Computed values

Formula & System & Functional & Quadrupole coupling eQVzz/h of ⁶⁹Ga [MHz] & Field-gradient asymmetry η & Net spin on the atom (in its Voronoi cell) [electrons] & Net s spin on the atom (in its PAW sphere) [electrons] & Net d spin on the atom (in its PAW sphere) [electrons] \\
\hline
wurtzite GaN & As$_{N}$–V$_{Ga}$, charge -2, spin 1/2, about Cs symmetry, nucleus: Ga with 4 N at 1.87 to 2.00 Å, 3.93 Å from the atom with the most spin, mean of 2 alike & hybrid DFT (HSE06) & -26.0 & 0.39 & 0.002 & -0.001 & 0.002 \\